{"formula": "Mo", "sg": "Im-3m", "case": "in tension along [111], other stresses relaxed", "xc": "RPBE", "remark": "the same calculation in r2SCAN missed its lab check; in r2SCAN an instability sets in before the peak", "ideal tensile strength σ_ideal at the first Cauchy stress maximum [GPa]": 28.9}
{"formula": "AlN (aluminum nitride)", "sg": "P6₃mc", "case": "wurtzite structure, under a constant hydrostatic pressure of 8 GPa, in tension along [0001], other stresses relaxed, stress and strain counted from the hydrostatic state", "xc": "r2SCAN", "remark": "not checked against measurements", "ideal tensile strength σ_ideal at the first Cauchy stress maximum [GPa]": 52.8, "critical engineering strain ε_c at peak tensile stress [%]": 17.5}
{"formula": "GaAs (gallium arsenide)", "sg": "F4̄3m", "case": "ordered alloy with B substituting for 1 of 8 Ga atoms, neutral Ga7BAs8 cell of symmetry F-43m, in tension along [111], other stresses relaxed", "xc": "PBEsol", "remark": "not checked against measurements; earlier instabilities weren't tested", "ideal tensile strength σ_ideal at the first Cauchy stress maximum [GPa]": 10.5, "critical engineering strain ε_c at peak tensile stress [%]": 10, "change in ideal tensile strength relative to the pure host [%]": -18.5}
{"formula": "Al", "sg": "Fm3̄m", "case": "in tension along [111], other stresses relaxed", "xc": "r2SCAN", "remark": "this method missed its lab check; in r2SCAN an instability sets in before the peak", "ideal tensile strength σ_ideal at the first Cauchy stress maximum [GPa]": 12.4, "ratio of theoretical strength to Young's modulus (σ_th/E)": 0.100}